## CsRbPtP$_{2}$ [Cmcm]
HSE06 results
calculated least direct gap: 1.56 eV
calculated band gap with spin-orbit coupling: 1.39 eV

## Na$_{2}$(BF$_{4}$)(BH$_{4}$) [P$\bar{4}$2m]
HSE06 results
calculated least direct gap: 7.57 eV

## HfPI [Pmmn]
HSE06+D3 results
calculated least direct gap: 0.89 eV
density: 6.89 g/cm³
energy above competing phases: 182 meV/atom

## SnBr2 [Pnma]
HSE06 results
calculated least direct gap: 3.52 eV
lab value: band gap 3.4 eV

## PtBrCl$_{2}$ [C2/m]
HSE06 results
calculated least direct gap: 1.70 eV

## LuAgSeS [I4$_{1}$md]
r²SCAN results
calculated least direct gap: 2.25 eV

## CsZrBrCl$_{6}$ [P$\bar{1}$]
HSE06 results
calculated least direct gap: 3.13 eV

## calcium niobium oxynitride [Cc]
HSE06 results
calculated least direct gap: 3.05 eV

## Rb2BeSiO4 [C2]
HSE06 results
calculated least direct gap: 6.08 eV

## MgIn$_{2}$F$_{4}$ [I4/mmm]
r²SCAN results
calculated least direct gap: 2.88 eV

## Ba$_{2}$NCl [R$\bar{3}$m]
HSE06 results
calculated least direct gap: 1.89 eV

## LiSbO$_{2}$ [C2/c]
HSE06 results
calculated least direct gap: 3.13 eV

## HC(NH$_{2}$)$_{2}$SnBr$_{3}$ [Amm2]
r2SCAN+rVV10 results
calculated least direct gap: 0.93 eV

## PtSc6Br10 [P-1]
HSE06 results
calculated least direct gap: 1.42 eV

## WMo3Se2S6 [P-6m2]
HSE06 results
calculated least direct gap: 1.04 eV

## Ca$_{3}$Tb$_{2}$Si$_{3}$O$_{12}$ [Ia$\bar{3}$d]
r²SCAN results
remark: 4f levels left out
calculated least direct gap: 4.35 eV